Computed values

Calculations on thermal ALD of TiSi2 on Si-terminated C49-TiSi2(021) (axes a < c < b) from Ti(CH3)2Cp2, then SiCl4, then H2 (doses: 10 Pa for 2 s then 100 Pa for 10 s then 100 Pa for 10 s, with 5 s purges) with a mean-field microkinetic model on r2SCAN+rVV10//rev-vdW-DF2 (worse than guessing on published processes) (remark: this model missed its lab check; the model has no sink for the precursor's carbon, so any that stays limits growth; no growth of TiSi2, with solid SiC favoured; that may be false, as this functional puts deposition too far uphill) yield a net Si GPC at 100 °C of 0.00 atoms/nm², a net Ti GPC at 100 °C of 0.00 atoms/nm², a net Si GPC at 200 °C of 0.00 atoms/nm², a net Ti GPC at 200 °C of 0.00 atoms/nm², a net Si GPC at 300 °C of 0.00 atoms/nm² and a net Ti GPC at 300 °C of 0.00 atoms/nm².